Simulation summary

RPBE//r2SCAN+rVV10 gives a neutral Ge atom on Si's site in clean Si(001)-2×1, strained by −1.5% in its plane (2.29 nm² cell) (remark: r2SCAN+rVV10 missed its lab check) a segregation energy from layer 9 to layer 6, negative if favorable of 0.00 eV.
rev-vdW-DF2//r2SCAN+rVV10 gives a neutral P atom on Si's site in Cl-terminated Si(001)-(2×1) (surface supercell of 2.36 nm²) (remark: r2SCAN+rVV10 missed its lab check) a segregation energy from layer 9 to layer 6, negative if favorable of 0.00 eV and a segregation energy from the ninth atomic layer to the top atomic layer, with that site's Cl gone to the gas as ½ Cl2 (negative if favourable) of 1.01 eV.
HSE06-D3(BJ)//r2SCAN+rVV10 predicts that a neutral C atom on Si's site in bare silicon (001) wafer surface, 2×1 reconstructed (surface supercell of 2.36 nm²) (remark: r2SCAN+rVV10 missed its lab check) has a segregation energy from layer 9 to layer 6, negative if favorable of -0.05 eV.
r2SCAN+rVV10 predicts that a neutral As atom on Si's site in bare silicon (001) wafer surface, 2×1 reconstructed (surface supercell of 2.36 nm²) (remark: this method missed its lab check) has a segregation energy from layer 9 to layer 6, negative if favorable of -0.12 eV.
rev-vdW-DF2//r2SCAN+rVV10 predicts that a neutral Sn atom on Si's site in H-covered Si(001)-2×1, strained by −1.5% in its plane (2.29 nm² cell) (remark: r2SCAN+rVV10 missed its lab check) has a segregation energy from the ninth atomic layer to the sixth atomic layer (negative if favourable) of -0.02 eV.